cubic PtGeP (space group P213) / GGA-PBE / magnetic moment per atom 0.0 μ_B/atom